DFT results

rupture of the Si–N linkage of Si(NHSiH3)F2-NHSiH3, a molecular model of silicon nitride, by HF together with HCl in aqueous medium, with 3 extra water molecules treated explicitly, 1 mol L⁻¹ preassembled etchant, via an associative pathway by ωB97M-V/C-PCM//B3LYP-D4 (remark: this method missed its lab check) => ΔG‡ for Si-O bond formation via TS3 measured from the separated reactants at 25 °C -19.8 kJ mol⁻¹, ΔG(INT4) vs. separated reactants (adduct, 25 °C) -82.7 kJ mol⁻¹, relative Gibbs energy of TS4 (hydrogen transfer, 25 °C, separated reactants taken as zero) -67.7 kJ mol⁻¹, ΔG for forming the fifth intermediate, an adduct, from the separate reactants at 25 °C -71.6 kJ mol⁻¹, Gibbs energy at 25 °C of the fifth transition state, in which the silicon–nitrogen bond breaks, measured from the separate reactants -22.5 kJ mol⁻¹, free energy of the product complex with respect to the isolated reactants at 25 °C -80.4 kJ mol⁻¹